tetragonal AlMnSi (I4mm) was studied in r2SCAN, where its bulk modulus equals 189 GPa.
Within r²SCAN+rVV10, rhombohedral Cl3CrK4Se2 (R-3m) is found to have a volumetric mass density of 2.97 g cm⁻³, an E_compound − E_competing phases of 46 meV/atom and a cohesive energy of the solid of 3.46 eV atom⁻¹.